First-principles data

ωB97X-D3(BJ) gives gaseous PdOF (name: fluorooxopalladium) a Hirshfeld charge on the Pd atom of 0.74 e, a Hirshfeld charge on the O atom of -0.27 e, a Hirshfeld charge on the F atom of -0.46 e, a Hirshfeld spin population on the Pd atom of 1.59, a Hirshfeld spin population on the O atom of 1.28 and a Hirshfeld spin population on the F atom of 0.13. ωB97X-D3(BJ) gives gaseous PdI2 (name: palladium diiodide) a Hirshfeld charge on the Pd atom of 0.41 e and a Hirshfeld charge on each I atom of -0.21 e.